1. monoclinic barium calcium telluride BaCa<sub>4</sub>Te<sub>5</sub> [C2/m], neutral vacancy on the Te sublattice (next to 6 Ca), 30-atom cell, from the pure elements: r2SCAN (remark: doubtful) E<sub>f</sub> 4.67 eV
2. Pb7STe6 [C2/m], neutral S interstitial, 42-atom cell, from the pure elements: r2SCAN+SOC (remark: doubtful: it includes the strain energy of another functional's geometry) E<sub>f</sub> 0.86 eV